DFT results

Formula; Symmetry; System; Functional; Remark; Zero phonon line (electron capture at charge 0) [eV]; Relaxation energy (electron capture at charge 0) [eV]; Mean phonon energy (electron capture at charge 0) [meV]; Lower bound on the Huang Rhys factor (electron capture at charge 0); Classical barrier to nonradiative capture (electron capture at charge 0) [eV]; Emission peak if radiative (electron capture at charge 0) [eV]
tetragonal ordered AlSb0.5As0.5; P-4m2; Mn_{Al}; HSE06; further charges may be stable; 0.86; 0.18; 35; 5.0; 0.66; 0.68